4H-carborundum [P63mc], (Cl_C–P_Si) defect complex, 4H polytype, charge state 0, point group Cs | PBEsol at r2SCAN's lattice | average P–C bond length over 3 bonds to the defect P: 1.807 Å